Calculated properties

Task: estimate the r2SCAN ΔSCF on r2SCAN+rVV10 geometries result for an I atom (in HISi; bonded to Si, and to Ir of the surface) of reacted SiH2I2 (split into HISi (on Ir and O), OH (with O from the slab, with no bond to the surface) and I (on Ir)) on Ir(111), with a quarter layer of O in fcc hollows (2×2) (coverage 0.98 per nm²) (remark: not checked against measurements; other products may be lower).
Answer: BE(I 3d5/2) + Φ(adsorbate-free surface) − BE(I 3d5/2, I bonded to Si in SiH$_2$I$_2$ gas) -1.56 eV, ΔBE_initial(I 3d5/2) vs. I bonded to Si in SiH$_2$I$_2$(g), with Φ of the adsorbate-free surface added 1.18 eV and electronic relaxation part of the work-function-corrected iodine 3d5/2 XPS shift vs. I attached to Si in SiH$_2$I$_2$ vapour (Φ of the adsorbate-free surface added) -2.74 eV

Q: What does r2SCAN ΔSCF on r2SCAN+rVV10 geometries give for an I atom (bonded to 3 Ru of the surface) of reacted TiI4 (split into I3Ti (on Ru) and I (on Ru)) on pristine ruthenium (0001) substrate (coverage 0.99 per nm²) (remark: not checked against measurements; other products may be lower)?
A: The core-level I 3d5/2 binding-energy shift (relative to I bonded to Ti in gaseous titanium tetraiodide, after adding the adsorbate-free surface's work function) is -1.08 eV, the initial-state part of the I 3d5/2 shift (relative to I bonded to Ti in gaseous titanium tetraiodide, after adding the adsorbate-free surface's work function) is 1.29 eV and the final-state (screening) part of the I 3d5/2 shift (relative to I bonded to Ti in gaseous titanium tetraiodide, after adding the adsorbate-free surface's work function) is -2.37 eV.

Task: estimate the PBEsol ΔSCF on r2SCAN+rVV10 geometries result for an I atom (bonded to Si of the surface) of reacted HfI4 (split into HfI3 (on O) and I (on Si)) on a-SiO$_2$ (4.1 Si-CH$_3$/nm²) (coverage 0.69 per nm²) (remark: not checked against measurements; one small patch, and a learned potential made the glass; other products may be lower).
Answer: E$_B$(I 3d5/2) − E$_B$(I 3d5/2, I bonded to Hf in HfI$_4$ gas) -1.37 eV

Q: What does PBEsol ΔSCF on r2SCAN+rVV10 geometries give for an I atom (bonded to Hf; one of 3 alike) of intact adsorbed HfI4 on am-Al$_2$O$_3$ with a surface OH concentration of 7.2 per nm² (coverage 0.90 per nm²) (remark: not checked against measurements; one small patch, and a learned potential made the glass; the surface is metastable, as it has a lower form; a bond of the surface opens)?
A: The E$_B$(I 3d5/2) − E$_B$(I 3d5/2, I bonded to Hf in HfI$_4$ gas) is -2.90 eV.

Task: estimate the r2SCAN ΔSCF on r2SCAN+rVV10 geometries result for an I atom (bonded to 3 Cu of the surface) of reacted HI (split into I (on Cu) and H (on Cu)) on pristine copper (111) substrate (coverage 1.14 per nm²) (remark: not checked against measurements; other products may be lower).
Answer: BE(I 3d5/2) + Φ(adsorbate-free surface) − BE(I 3d5/2, I bonded to H in HI gas) -3.30 eV, ΔBE_initial(I 3d5/2) vs. I bonded to H in HI(g), with Φ of the adsorbate-free surface added 0.48 eV and electronic relaxation part of the work-function-corrected iodine 3d5/2 XPS shift vs. I attached to H in HI vapour (Φ of the adsorbate-free surface added) -3.78 eV

Task: estimate the HSE06 ΔSCF on r2SCAN+rVV10 geometries result for an I atom (in H2ISi; bonded to Si, and to Zr of the surface) of reacted SiH2I2 (split into H2ISi (on O and Zr) and I (on Zr)) on bare ($\bar{1}$11) surface of monoclinic ZrO$_2$ (coverage 0.75 per nm²) (remark: not checked against measurements; other products may be lower).
Answer: E$_B$(I 3d5/2) − E$_B$(I 3d5/2, I bonded to Si in SiH$_2$I$_2$ gas) -1.10 eV

Task: estimate the PBEsol ΔSCF on r2SCAN+rVV10 geometries result for an I atom (bonded to 3 Zn of the surface) of reacted SiH2I2 (split into H2ISi (on O) and I (on Zn)) on bare amorphous InGaZnO4 (coverage 0.86 per nm²) (remark: not checked against measurements; one small patch, and a learned potential made the glass; other products may be lower).
Answer: E$_B$(I 3d5/2) − E$_B$(I 3d5/2, I bonded to Si in SiH$_2$I$_2$ gas) -0.17 eV

Task: estimate the r2SCAN ΔSCF on r2SCAN+rVV10 geometries result for an I atom (bonded to C, and to 3 Mo of the surface) of intact adsorbed EtI on pristine molybdenum (110) substrate (coverage 0.89 per nm²) (remark: not checked against measurements; at best metastable, as a reacted form is lower).
Answer: core-level I 3d5/2 binding-energy shift (relative to I bonded to C in gaseous EtI, after adding the adsorbate-free surface's work function) -1.07 eV, initial-state part of the I 3d5/2 shift (relative to I bonded to C in gaseous EtI, after adding the adsorbate-free surface's work function) 2.21 eV and final-state (screening) part of the I 3d5/2 shift (relative to I bonded to C in gaseous EtI, after adding the adsorbate-free surface's work function) -3.28 eV

Task: estimate the RPBE ΔSCF on r2SCAN+rVV10 geometries result for an I atom (bonded to Si of the surface) of intact adsorbed SiH2I2 on clean NiSi(010) (Pnma setting, b the shortest axis) (coverage 0.89 per nm²) (remark: not checked against measurements; the thin slab distorts; the surface is metastable, as it has a lower form; partly dissociated, with a bond stretched by over 18%; at best metastable, as a reacted form is lower).
Answer: BE(I 3d5/2) + Φ(adsorbate-free surface) − BE(I 3d5/2, I bonded to Si in SiH$_2$I$_2$ gas) -2.37 eV

Q: What does PBEsol ΔSCF on r2SCAN+rVV10 geometries give for an I atom (in I3Ti; bonded to Ti; one of 2 alike) of reacted TiI4 (split into I3Ti (on Ni) and I (on Al and Ni)) on clean NiAl(110) slab (coverage 1.08 per nm²) (remark: not checked against measurements; other products may be lower)?
A: The core-level I 3d5/2 binding-energy shift (relative to I bonded to Ti in gaseous titanium tetraiodide, after adding the adsorbate-free surface's work function) is -1.74 eV.

Task: estimate the PBEsol ΔSCF on r2SCAN+rVV10 geometries result for an I atom (in I3Ti; bonded to Ti, and to 2 Ru of the surface; one of 2 alike) of reacted TiI4 (split into I3Ti (on Al and Ru) and I (on Al and Ru)) on clean RuAl(110) slab (coverage 1.00 per nm²) (remark: not checked against measurements; other products may be lower).
Answer: core-level I 3d5/2 binding-energy shift (relative to I bonded to Ti in gaseous titanium tetraiodide, after adding the adsorbate-free surface's work function) -1.54 eV

Task: estimate the r2SCAN ΔSCF on r2SCAN+rVV10 geometries result for an I atom (in I3Ti; bonded to Ti) of reacted TiI4 (split into I3Ti (on Si) and I (on Si)) on bare Si(100) p(2×2) surface with tilted dimers (coverage 0.85 per nm²) (remark: not checked against measurements; other products may be lower; less sure, as electrons probably drifted into a level that the hole pulls down).
Answer: core-level I 3d5/2 binding-energy shift (relative to I bonded to Ti in gaseous titanium tetraiodide) -1.55 eV and final-state (screening) part of the I 3d5/2 shift (relative to I bonded to Ti in gaseous titanium tetraiodide) -1.68 eV

Q: What does PBEsol ΔSCF on r2SCAN+rVV10 geometries give for an I atom (bonded to Si, and to Co of the surface) of intact adsorbed SiH2I2 on CoSi$_2$(111) (bare, Si-Co-Si termination) (coverage 0.91 per nm²) (remark: not checked against measurements; at best metastable, as a reacted form is lower)?
A: The BE(I 3d5/2) + Φ(adsorbate-free surface) − BE(I 3d5/2, I bonded to Si in SiH$_2$I$_2$ gas) is -1.01 eV.

Task: estimate the PBEsol ΔSCF on r2SCAN+rVV10 geometries result for an I atom (bonded to 3 Rh of the surface; one of 3 alike) of reacted SiI4 (split into ISi (on Rh) and 3 × I (on Rh)) on bare Rh(111) (coverage 1.01 per nm²) (remark: not checked against measurements; other products may be lower).
Answer: BE(I 3d5/2) + Φ(adsorbate-free surface) − BE(I 3d5/2, I bonded to Si in SiI$_4$ gas) -1.46 eV

Q: What does HSE06 ΔSCF on r2SCAN+rVV10 geometries give for an I atom (bonded to Hf of the surface; accepting an H bond from O) of reacted HI (split into I (on Hf) and H (on O)) on amorphous HfO2 with 6.7 OH per nm² (coverage 0.84 per nm²) (remark: not checked against measurements; one small patch, and a learned potential made the glass; other products may be lower)?
A: The E$_B$(I 3d5/2) − E$_B$(I 3d5/2, I bonded to H in HI gas) is -4.66 eV.

Q: What does r2SCAN ΔSCF on r2SCAN+rVV10 geometries give for an I atom (bonded to Hf, and to W of the surface; one of 2 alike) of intact adsorbed HfI4 on pristine tungsten (110) substrate (coverage 0.88 per nm²) (remark: not checked against measurements; partly dissociated, with a bond stretched by over 18%)?
A: The BE(I 3d5/2) + Φ(adsorbate-free surface) − BE(I 3d5/2, I bonded to Hf in HfI$_4$ gas) is -1.42 eV, the ΔBE_initial(I 3d5/2) vs. I bonded to Hf in HfI$_4$(g), with Φ of the adsorbate-free surface added is 0.86 eV and the electronic relaxation part of the work-function-corrected iodine 3d5/2 XPS shift vs. I attached to Hf in HfI$_4$ vapour (Φ of the adsorbate-free surface added) is -2.28 eV.